Calculated properties

Ge₂PtSe₂Te₂, two-dimensional structure by HSE06 → valence band maximum below the vacuum level 5.9 eV